{"compound": "triclinic MgCdCoAs₂O₈", "space_group": "No. 1", "system": "(001)-plane biaxial strain: +0.8%", "method": "DFT (r2SCAN)", "largest spin moment on one atom [μB]": 2.693}
{"compound": "trigonal HgZn₅S₅Se", "space_group": "No. 156", "system": "-2.4% axial strain along [0001] at fixed cross-section", "method": "hybrid DFT (HSE06)", "mean distance to the nearest neighbour [Å]": 2.352, "shortest distance from Se to its first shell of neighbours [Å]": 2.417, "longest distance from Se to its first shell of neighbours [Å]": 2.436}
{"compound": "rutile SnO₂", "system": "(100)-plane biaxial strain: -1.5%", "method": "r2SCAN+rVV10", "electron effective mass [m_e]": 0.23, "measured": "unstrained SnO2 (P42/mnm): electron mass 0.3 m_e (density-of-states)"}
{"compound": "RbMoTeO6", "space_group": "P-31m", "method": "DFT (r2SCAN)", "calculated band gap [eV]": 0.00}
{"compound": "Ge2SnSSe2", "space_group": "C2", "system": "C2 order with 56% unlike pairs", "method": "PET-OMAD-S (machine-learned potential)", "formation energy [eV/atom]": -0.31}
{"compound": "orthorhombic NaCa₂Ga₄", "space_group": "No. 71", "system": "(100)-plane biaxial strain: -0.75%", "method": "DFT (r2SCAN)", "longest distance from Ca to its first shell of neighbours [Å]": 3.992, "strain normal to the (100) plane [%]": 1.344}
{"compound": "trigonal TiPt₂S₂Se₄", "space_group": "No. 156", "method": "vdW-DF", "density of states within about 0.2 eV of the Fermi level [states/eV per atom]": 0.213}
{"compound": "orthorhombic CaMo₂O₅", "space_group": "No. 59", "method": "DFT (r2SCAN)", "formation energy [eV/atom]": -2.22}